DFT results

Q: What does r2SCAN give for V2Ni3(100) (#63) (t_film = 12.6 Å)?
A: The density of states within about 0.2 eV of the Fermi level is 0.783 states/eV per atom, the spin polarisation near the Fermi level is 8.01 % and the largest spin moment on one atom is 1.108 μB.

Task: estimate the PBEsol result for a (100) film of Au6AgIn2 (about 9 Å thick, with Sn for the outermost In).
Answer: density of states within about 0.2 eV of the Fermi level 0.344 states/eV per atom

Q: What does LDA give for dimolybdenum carbide(11-20) (#166) (t_film = 7.4 Å)?
A: The density of states within about 0.2 eV of the Fermi level is 0.850 states/eV per atom.

Q: What does r2SCAN+rVV10 give for the (101) surface of CoPt4Ni (P4/mmm) (10.5 Å film)?
A: The density of states within about 0.2 eV of the Fermi level is 0.756 states/eV per atom, the spin polarisation near the Fermi level is -44.06 % and the largest spin moment on one atom is 2.289 μB.

Task: estimate the r2SCAN+SOC result for Ta5W3(110) (#123) (t_film = 11.4 Å).
Answer: density of states within about 0.2 eV of the Fermi level 0.841 states/eV per atom

Q: What does PBEsol give for TiPSe(001) (#71) (t_film = 12.0 Å)?
A: The density of states within about 0.2 eV of the Fermi level is 0.449 states/eV per atom.

Q: What does r2SCAN give for the (100) surface of MgLaZn2In (I-4m2) (4.4 Å film)?
A: The density of states within about 0.2 eV of the Fermi level is 0.957 states/eV per atom.

Task: estimate the HSEsol+SOC result for a (101) film of BaMg (about 12 Å thick, with Ca for the outermost Ba).
Answer: density of states within about 0.2 eV of the Fermi level 0.771 states/eV per atom

Task: estimate the r2SCAN result for a (100) film of CuAl8 (film thickness ~8 Å, {110}-oriented with respect to the parent cubic axes, Ga in place of the outermost Al) (remark: doubtful).
Answer: density of states within about 0.2 eV of the Fermi level 0.315 states/eV per atom

Task: estimate the optB88-vdW result for AlB2-type zirconium diboride(10-11) (t_film = 8.6 Å).
Answer: density of states within about 0.2 eV of the Fermi level 0.246 states/eV per atom

Q: What does LDA give for YTi2Ga2 (#139)?
A: The density of states within about 0.2 eV of the Fermi level is 1.254 states/eV per atom, the spin polarisation near the Fermi level is -5.44 % and the largest spin moment on one atom is 0.427 μB.

Task: estimate the HSE06 result for VPt4Pd2(001) (#12) (t_film = 12.2 Å).
Answer: density of states within about 0.2 eV of the Fermi level 0.834 states/eV per atom

Task: estimate the PBEsol result for BaRh2Si2(010) (#14) (t_film = 13.3 Å).
Answer: density of states within about 0.2 eV of the Fermi level 0.428 states/eV per atom

Task: estimate the LDA result for Y3Sn7(100) (#65) (t_film = 8.7 Å).
Answer: density of states within about 0.2 eV of the Fermi level 0.376 states/eV per atom

Q: What does HSE06 give for BaLaTe2(10-10) (#166) (t_film = 4.0 Å)?
A: The density of states within about 0.2 eV of the Fermi level is 0.574 states/eV per atom.

Task: estimate the HSEsol+SOC result for the (010) surface of Zr3Pt3ZnAl2 (Amm2) (18.3 Å film).
Answer: density of states within about 0.2 eV of the Fermi level 0.439 states/eV per atom

Task: estimate the LDA result for ZrCo2P2(100) (#139) (t_film = 3.7 Å).
Answer: density of states within about 0.2 eV of the Fermi level 0.817 states/eV per atom and largest spin moment on one atom 0.000 μB

Task: estimate the PBEsol result for Ba2ScO4 (I4/mmm).
Answer: density of states within about 0.2 eV of the Fermi level 1.111 states/eV per atom, shear modulus (Hill average) 49.24 GPa, Young's modulus (Hill average) 127.1 GPa, elastic constant C11 186.7 GPa, elastic constant C12 53.68 GPa and elastic constant C13 64.19 GPa

Task: estimate the HSE06 result for the (010) surface of TiAg2Cu3Al4 (Cm) (4.1 Å film).
Answer: density of states within about 0.2 eV of the Fermi level 0.417 states/eV per atom

Task: estimate the HSE06 result for the (001) surface of RhCo (I41/amd) (12.9 Å film).
Answer: density of states within about 0.2 eV of the Fermi level 0.477 states/eV per atom, spin polarisation near the Fermi level -57.20 % and largest spin moment on one atom 2.281 μB

Task: estimate the AM05 result for Y2BiTe(11-20) (#166) (t_film = 6.6 Å).
Answer: density of states within about 0.2 eV of the Fermi level 0.479 states/eV per atom

Task: estimate the HSE06 result for MoPt5Cu4(110) (#123) (t_film = 7.8 Å).
Answer: density of states within about 0.2 eV of the Fermi level 0.400 states/eV per atom

Task: estimate the HSE06 result for CoPt2Cu (P4/mmm).
Answer: density of states within about 0.2 eV of the Fermi level 0.361 states/eV per atom, spin polarisation near the Fermi level -29.00 % and largest spin moment on one atom 2.436 μB

Task: estimate the PBEsol result for MoCu(101) (#123) (t_film = 8.7 Å).
Answer: density of states within about 0.2 eV of the Fermi level 0.815 states/eV per atom